Formula; Space group; Method; Result
CsFeGeO4; P6_3, no. 173; r2SCAN+U+rVV10; net moment 0.00 μB per atom
monoclinic double perovskite Sr2NiTeO6; -; r2SCAN+U; "largest atomic moment 1.71 μB; magnetisation 0.00 T; lead of parallel spins over the best other order -19 meV per magnetic atom"
Mg3SeBr4; I2_12_12_1, no. 24; GGA-PBE; volume 39.8 Å³ per atom
Ti15Ga2Sn3; R3m, no. 160; GGA-PBE; theoretical band gap 0.00 eV